Calculated properties

Pm-3m SrMnO3(100) on Fm-3m LaN(100)
functional: r²SCAN+rVV10 with HSE06 band edges
valence-band edge of SrMnO3 above that of LaN: -1.26 eV
conduction-band edge of SrMnO3 above that of LaN: 0.0455 eV

MgAl2O4(110)/BaSnO3(110) junction, coincidence cell 2
functional: r²SCAN+rVV10 with HSE06 band edges
valence-band edge of MgAl2O4 above that of BaSnO3: -0.475 eV
conduction-band edge of MgAl2O4 above that of BaSnO3: 4.21 eV

I-42d CuInTe2(110) on Pn-3m Cu2O(110)
functional: r²SCAN+rVV10 with HSE06 band edges
valence-band edge of CuInTe2 above that of Cu2O: 0.514 eV
conduction-band edge of CuInTe2 above that of Cu2O: -0.606 eV

CsAgO(110)/hexagonal GaN(11-20) junction
functional: r²SCAN+rVV10 with HSE06 band edges
valence-band edge of CsAgO above that of GaN: 0.642 eV
conduction-band edge of CsAgO above that of GaN: 0.176 eV

PbSe(110)/GaP(110) junction
functional: r²SCAN+rVV10 with HSE06 band edges
valence-band edge of PbSe above that of GaP: 0.268 eV
conduction-band edge of PbSe above that of GaP: -1.63 eV

OsP2(101)/CsCl(110) junction, coincidence cell 3
functional: r²SCAN+rVV10 with HSE06 band edges
valence-band edge of OsP2 above that of CsCl: 2.59 eV
conduction-band edge of OsP2 above that of CsCl: -2.62 eV

MgTa2O6(100)/SnO2(100) junction
functional: r²SCAN+rVV10 with HSE06 band edges
valence-band edge of MgTa2O6 above that of SnO2: 0.0347 eV
conduction-band edge of MgTa2O6 above that of SnO2: 1.63 eV

Si2CN4(100)/BAs(110) junction
functional: r²SCAN+rVV10 with HSE06 band edges
valence-band edge of Si2CN4 above that of BAs: -2.43 eV
conduction-band edge of Si2CN4 above that of BAs: 1.59 eV

4H SiC(11-20) on Pna21 ZnSiN2(010)
functional: r²SCAN+rVV10 with HSE06 band edges
valence-band edge of SiC above that of ZnSiN2: 1.63 eV
conduction-band edge of SiC above that of ZnSiN2: -0.108 eV

CaCd2Sb2(0001)/BaSnO3(110) junction
functional: r²SCAN+rVV10 with HSE06 band edges
valence-band edge of CaCd2Sb2 above that of BaSnO3: 3.32 eV
conduction-band edge of CaCd2Sb2 above that of BaSnO3: 1.31 eV

Fd-3m Ge(110) on Pm-3m BaZrO3(100), fit 4
functional: r²SCAN+rVV10 with HSE06 band edges
valence-band edge of Ge above that of BaZrO3: 2.79 eV
conduction-band edge of Ge above that of BaZrO3: -1.22 eV

Ag2O3(010)/WSe2(0001) junction
functional: r²SCAN+rVV10 with HSE06 band edges
valence-band edge of Ag2O3 above that of WSe2: -0.906 eV
conduction-band edge of Ag2O3 above that of WSe2: -0.621 eV

In4Te3(100)/RbErS2(10-14) junction
functional: r²SCAN+rVV10 with HSE06 band edges
remark: 4f levels left out
valence-band edge of In4Te3 above that of RbErS2: 2.16 eV
conduction-band edge of In4Te3 above that of RbErS2: -0.540 eV

F-43m GaN(110) on P-4m2 InGaP2(112) [zincblende (110)]
functional: r²SCAN+rVV10 with HSE06 band edges
valence-band edge of GaN above that of InGaP2: -1.52 eV
conduction-band edge of GaN above that of InGaP2: -0.295 eV

trigonal La2O3(0001)/As2Te3(100) junction
functional: r²SCAN+rVV10 with HSE06 band edges
valence-band edge of La2O3 above that of As2Te3: -1.49 eV
conduction-band edge of La2O3 above that of As2Te3: 3.12 eV

TiS2(0001)/InSe(0001) [P-6m2] junction
functional: r²SCAN+rVV10 with HSE06 band edges
valence-band edge of TiS2 above that of InSe: -0.275 eV
conduction-band edge of TiS2 above that of InSe: -0.762 eV